Computed values

Q: What does hybrid DFT (HSE06) give for the sodium lithium platinum fluoride NaLiPtF6 (P-31c, trigonal)?
A: The calculated bandgap energy is 4.9 eV.

Q: What does DFT (r2SCAN) give for LaNi3Ge2 (P63/mmc)?
A: The calculated bandgap energy is 0.0 eV.